Computed values

We ran PBE0-D3(BJ) on r2SCAN+rVV10 geometries on one triplet O2 molecule in amorphous Si4O5N2 (at one cell's bottleneck, in a ring of 7 Si, 3 N and 4 O atoms, centred 2.1 Å from the nearest atom of the undisturbed glass, closest contact O to O 2.40 Å) (remark: not checked against measurements; a learned potential made the glass; the search can miss sites where the gas takes an electron or reacts) and found that its activation energy of permeability (peak of the lowest-barrier path across the glass, gas-phase reference) is 1.89 eV and its E_TS − E_min for diffusion (TS: highest point of the easiest path through the glass, min: lowest-energy site) is 1.97 eV.
When one Ar atom in TiO2 glass (at one cell's bottleneck, centred 1.16 Å from the nearest atom of the undisturbed glass, closest contact Ar to Ti 2.50 Å) is calculated with PBE0-D3(BJ) on r2SCAN+rVV10 geometries (remark: not checked against measurements; a learned potential made the glass; bonds of the glass change; the gas only turns or shifts at the saddle; the barrier is only a lower bound for its path; a lower path may be missing), the activation energy of permeability (peak of the lowest-barrier path across the glass, gas-phase reference) is 4.26 eV and the E_TS − E_min for diffusion (TS: highest point of the easiest path through the glass, min: lowest-energy site) is 3.38 eV.
We ran r2SCAN+rVV10 on one Cl2 molecule in phosphosilicate glass with one P to eight Si (modelled as Si32P4O74) (at one cell's bottleneck, centred 2.1 Å from the nearest atom of the undisturbed glass, closest contact Cl to O 2.73 Å) (remark: not checked against measurements; the glass is a bond-switching model; what the saddle joins is unconfirmed; the top is approximate, as no saddle converged) and found that its activation energy of permeability (peak of the lowest-barrier path across the glass, gas-phase reference) is 1.11 eV, its E_TS − E_min for diffusion (TS: highest point of the easiest path through the glass, min: lowest-energy site) is 1.61 eV and its zero-point energy (ZPE) correction to the energy barrier for permeation is 0.04 eV.
We ran PBE0-D3(BJ) on r2SCAN+rVV10 geometries on one triplet O2 molecule in Si40C44H60 model of a-SiC:H at 42 at% H (at one cell's bottleneck, centred 1.3 Å from the nearest atom of the undisturbed glass, closest contact O to H 2.06 Å) (remark: not checked against measurements; the glass is a bond-switching model; the search can miss sites where the gas takes an electron or reacts) and found that its activation energy of permeability (peak of the lowest-barrier path across the glass, gas-phase reference) is 0.81 eV and its E_TS − E_min for diffusion (TS: highest point of the easiest path through the glass, min: lowest-energy site) is 0.96 eV.
We ran rev-vdW-DF2 on r2SCAN+rVV10 geometries on one CO2 molecule in hydrogenated amorphous carbon (a-C:H, 36 at.% H, C96H54 cell) (at one cell's bottleneck, centred 1.79 Å from the nearest atom of the undisturbed glass, closest contact O to H 1.90 Å) (remark: not checked against measurements; the glass is a bond-switching model; for the intact gas, which may also react with the glass) and found that its activation energy of permeability (peak of the lowest-barrier path across the glass, gas-phase reference) is 1.25 eV and its E_TS − E_min for diffusion (TS: highest point of the easiest path through the glass, min: lowest-energy site) is 1.71 eV.
We ran PBE0-D3(BJ) on r2SCAN+rVV10 geometries on one NH3 molecule in densified form of amorphous SiO2 (at one cell's bottleneck, in a ring of 6 Si and 6 O atoms, centred 2.05 Å from the nearest atom of the undisturbed glass, closest contact H to O 1.70 Å) (remark: not checked against measurements; the glass is a bond-switching model; a lower path may be missing) and found that its activation energy of permeability (peak of the lowest-barrier path across the glass, gas-phase reference) is 1.74 eV and its E_TS − E_min for diffusion (TS: highest point of the easiest path through the glass, min: lowest-energy site) is 2.40 eV.
We ran r2SCAN on r2SCAN+rVV10 geometries on one Ar atom in BPSG with an atomic ratio B:P:Si = 3:2:14 (modeled as Si28B6P4O75) (at one cell's bottleneck, in a ring of 5 Si, 3 B, 2 P and 10 O atoms, centred 1.95 Å from the nearest atom of the undisturbed glass, closest contact Ar to B 2.56 Å) (remark: not checked against measurements; the glass is a bond-switching model) and found that its activation energy of permeability (peak of the lowest-barrier path across the glass, gas-phase reference) is 1.39 eV and its E_TS − E_min for diffusion (TS: highest point of the easiest path through the glass, min: lowest-energy site) is 1.41 eV.
We ran r2SCAN+rVV10 on one HF molecule in a-SiCN:H (39 at.% H, Si36N22C28H54) (at one cell's bottleneck, centred 2.38 Å from the nearest atom of the undisturbed glass, closest contact H to H 1.96 Å) (remark: not checked against measurements; the glass is a bond-switching model; for the intact gas, which may also react with the glass; the barrier is only a lower bound for its path; the top is approximate, as no saddle converged) and found that its activation energy of permeability (peak of the lowest-barrier path across the glass, gas-phase reference) is -0.28 eV, its E_TS − E_min for diffusion (TS: highest point of the easiest path through the glass, min: lowest-energy site) is 0.54 eV and its zero-point energy (ZPE) correction to the energy barrier for permeation is 0.03 eV.
We ran rev-vdW-DF2 on r2SCAN+rVV10 geometries on one Ar atom in H-free amorphous silicon oxycarbide with 9 at.% C (Si42C10O64 model) (at one cell's bottleneck, in a ring of 12 Si, 1 C and 11 O atoms, centred 2.79 Å from the nearest atom of the undisturbed glass, closest contact Ar to O 2.88 Å) (remark: not checked against measurements; the glass is a bond-switching model; the top is approximate, as no saddle converged) and found that its activation energy of permeability (peak of the lowest-barrier path across the glass, gas-phase reference) is 0.05 eV and its E_TS − E_min for diffusion (TS: highest point of the easiest path through the glass, min: lowest-energy site) is 0.30 eV.
We ran r2SCAN on r2SCAN+rVV10 geometries on one CO molecule in porous organosilicate glass (SiCOH) with a CH3:Si ratio of 2:3 (Si27C18O45H54 model) (remark: not checked against measurements; the glass is a bond-switching model; in some cells what the saddle joins is unconfirmed, or a lower path may be missing, or the top is approximate, as no saddle converged, or the gas only turns or shifts at the saddle) and found that its energy barrier for permeation from the gas phase to the highest saddle point on the most favourable path through the glass, median across 5 simulation cells is -0.03 eV and its overall diffusion barrier along the optimal minimum-energy path (MEP) through the glass, referenced to the lowest-energy site (5-cell median) is 0.04 eV.
When one N2 molecule in Si40O40N18C10H14 model of amorphous SiOCN with 11 at.% hydrogen is calculated with r2SCAN+rVV10 (remark: not checked against measurements; the glass is a bond-switching model; for the intact gas, which may also react with the glass), the energy barrier for permeation from the gas phase to the highest saddle point on the most favourable path through the glass, median across 5 simulation cells is 0.80 eV, the E_top − E_gas for permeation, ZPE included (highest point of the easiest path through the glass above the free-gas level, 5-cell median) is 0.86 eV, the overall diffusion barrier along the optimal minimum-energy path (MEP) through the glass, referenced to the lowest-energy site (5-cell median) is 1.10 eV and the ZPE-corrected diffusion barrier (highest point on the lowest-barrier path through the glass, relative to the most stable site, median of 5 cells) is 1.14 eV.
We ran r2SCAN on r2SCAN+rVV10 geometries on one H2O molecule in SiOₓ glass (x = 1.75, simulated as Si40O70) (remark: not checked against measurements; the glass is a bond-switching model) and found that its energy barrier for permeation from the gas phase to the highest saddle point on the most favourable path through the glass, median across 5 simulation cells is 0.48 eV and its overall diffusion barrier along the optimal minimum-energy path (MEP) through the glass, referenced to the lowest-energy site (5-cell median) is 0.80 eV.
When one Cl2 molecule in CH2-bridged OSG (SiCOH) with CH2 at 25% of the bridging sites (modeled as Si32C16O48H32) (at one cell's bottleneck, in a ring of 8 Si, 1 C and 7 O atoms, centred 1.9 Å from the nearest atom of the undisturbed glass, closest contact Cl to H 2.37 Å) is calculated with PBE0-D3(BJ) on r2SCAN+rVV10 geometries (remark: not checked against measurements; the glass is a bond-switching model; for the intact gas, which may also react with the glass; one of the path's saddles is unconfirmed, so the barrier may be too low), the activation energy of permeability (peak of the lowest-barrier path across the glass, gas-phase reference) is 3.94 eV and the E_TS − E_min for diffusion (TS: highest point of the easiest path through the glass, min: lowest-energy site) is 4.40 eV.
We ran PBE0-D3(BJ) on r2SCAN+rVV10 geometries on one Ar atom in amorphous carbon-doped silicon oxide (SiCOH) with a methyl/Si molar ratio of unity (represented by Si22C22O33H66) (at one cell's bottleneck, centred 2.17 Å from the nearest atom of the undisturbed glass, closest contact Ar to H 2.64 Å) (remark: not checked against measurements; the glass is a bond-switching model) and found that its activation energy of permeability (peak of the lowest-barrier path across the glass, gas-phase reference) is 0.31 eV and its E_TS − E_min for diffusion (TS: highest point of the easiest path through the glass, min: lowest-energy site) is 0.48 eV.
We ran r2SCAN+rVV10 on one N2 molecule in Al2SiO5 glass (at one cell's bottleneck, in a ring of 2 Al, 3 Si and 5 O atoms, centred 1.59 Å from the nearest atom of the undisturbed glass, closest contact N to Al 2.05 Å) (remark: not checked against measurements; a learned potential made the glass) and found that its activation energy of permeability (peak of the lowest-barrier path across the glass, gas-phase reference) is 3.38 eV, its E_TS − E_min for diffusion (TS: highest point of the easiest path through the glass, min: lowest-energy site) is 2.61 eV and its zero-point energy (ZPE) correction to the energy barrier for permeation is 0.08 eV.
When one N2 molecule in Al2O3 glass (at one cell's bottleneck, centred 1.42 Å from the nearest atom of the undisturbed glass, closest contact N to Al 1.99 Å) is calculated with PBE0-D3(BJ) on r2SCAN+rVV10 geometries (remark: not checked against measurements; a learned potential made the glass; bonds of the glass change; for the intact gas, which may also react with the glass; one of the path's saddles is unconfirmed, so the barrier may be too low; a lower path may be missing), the activation energy of permeability (peak of the lowest-barrier path across the glass, gas-phase reference) is 4.47 eV and the E_TS − E_min for diffusion (TS: highest point of the easiest path through the glass, min: lowest-energy site) is 2.98 eV.
We ran r2SCAN on r2SCAN+rVV10 geometries on one H2O molecule in amorphous hydrogenated silicon with 10 at.% hydrogen content (simulated as H12Si108) (at one cell's bottleneck, in a ring of 16 Si atoms, centred 1.42 Å from the nearest atom of the undisturbed glass, closest contact H to H 1.39 Å) (remark: not checked against measurements; a learned potential made the glass; for the intact gas, which may also react with the glass; one of the path's saddles is unconfirmed, so the barrier may be too low) and found that its activation energy of permeability (peak of the lowest-barrier path across the glass, gas-phase reference) is 1.19 eV and its E_TS − E_min for diffusion (TS: highest point of the easiest path through the glass, min: lowest-energy site) is 1.31 eV.
We ran PBE0-D3(BJ) on r2SCAN+rVV10 geometries on one CO2 molecule in SiO2 glass with six Si atoms per OH group (represented by Si36O75H6) (at one cell's bottleneck, centred 0.7 Å from the nearest atom of the undisturbed glass, closest contact O to H 1.97 Å) (remark: not checked against measurements; the glass is a bond-switching model; a lower path may be missing) and found that its activation energy of permeability (peak of the lowest-barrier path across the glass, gas-phase reference) is 0.60 eV and its E_TS − E_min for diffusion (TS: highest point of the easiest path through the glass, min: lowest-energy site) is 0.96 eV.
We ran r2SCAN+rVV10 on one He atom in amorphous ZrO2 (at one cell's bottleneck, in a ring of 3 Zr and 3 O atoms, centred 1.29 Å from the nearest atom of the undisturbed glass, closest contact He to O 1.98 Å) (remark: not checked against measurements; a learned potential made the glass; bonds of the glass change) and found that its activation energy of permeability (peak of the lowest-barrier path across the glass, gas-phase reference) is 2.26 eV, its E_TS − E_min for diffusion (TS: highest point of the easiest path through the glass, min: lowest-energy site) is 2.11 eV and its zero-point energy (ZPE) correction to the energy barrier for permeation is 0.09 eV.
When one Kr atom in Si2N2O glass (at one cell's bottleneck, in a ring of 6 Si, 2 N and 4 O atoms, centred 1.98 Å from the nearest atom of the undisturbed glass, closest contact Kr to N 2.44 Å) is calculated with rev-vdW-DF2 on r2SCAN+rVV10 geometries (remark: not checked against measurements; a learned potential made the glass), the activation energy of permeability (peak of the lowest-barrier path across the glass, gas-phase reference) is 4.92 eV and the E_TS − E_min for diffusion (TS: highest point of the easiest path through the glass, min: lowest-energy site) is 5.19 eV.
When one He atom in AlN glass (at one cell's bottleneck, in a ring of 4 Al and 4 N atoms, centred 1.69 Å from the nearest atom of the undisturbed glass, closest contact He to Al 1.80 Å) is calculated with r2SCAN on r2SCAN+rVV10 geometries (remark: not checked against measurements; a learned potential made the glass; bonds of the glass change; counted from a lower form of the glass), the activation energy of permeability (peak of the lowest-barrier path across the glass, gas-phase reference) is 2.45 eV and the E_TS − E_min for diffusion (TS: highest point of the easiest path through the glass, min: lowest-energy site) is 1.84 eV.
When one CO molecule in organosilicate glass (SiCOH) with one methyl group to three Si (modelled as Si30C10O55H30) (at one cell's bottleneck, in a ring of 11 Si and 11 O atoms, centred 1.73 Å from the nearest atom of the undisturbed glass, closest contact O to H 2.29 Å) is calculated with r2SCAN on r2SCAN+rVV10 geometries (remark: not checked against measurements; the glass is a bond-switching model), the activation energy of permeability (peak of the lowest-barrier path across the glass, gas-phase reference) is 0.73 eV and the E_TS − E_min for diffusion (TS: highest point of the easiest path through the glass, min: lowest-energy site) is 0.83 eV.
We ran r2SCAN+rVV10 on one H2 molecule in FSG (SiOF) with 7 at.% F (modeled as Si36F8O68) (at one cell's bottleneck, in a ring of 7 Si and 7 O atoms, centred 2.06 Å from the nearest atom of the undisturbed glass, closest contact H to O 2.37 Å) (remark: not checked against measurements; the glass is a bond-switching model) and found that its activation energy of permeability (peak of the lowest-barrier path across the glass, gas-phase reference) is 0.23 eV, its E_TS − E_min for diffusion (TS: highest point of the easiest path through the glass, min: lowest-energy site) is 0.36 eV and its zero-point energy (ZPE) correction to the energy barrier for permeation is 0.10 eV.
When one N2 molecule in hydrogenated amorphous silicon nitride (SiN:H) with 20% H (modelled as Si44N62H26) (at one cell's bottleneck, in a ring of 9 Si and 9 N atoms, centred 1.68 Å from the nearest atom of the undisturbed glass, closest contact N to H 2.06 Å) is calculated with PBE0-D3(BJ) on r2SCAN+rVV10 geometries (remark: not checked against measurements; the glass is a bond-switching model; for the intact gas, which may also react with the glass), the activation energy of permeability (peak of the lowest-barrier path across the glass, gas-phase reference) is 1.09 eV and the E_TS − E_min for diffusion (TS: highest point of the easiest path through the glass, min: lowest-energy site) is 1.49 eV.